Computed values

Sc2PBi [P63/mmc]
functional: r2SCAN
volume per atom: 23 Å^3/atom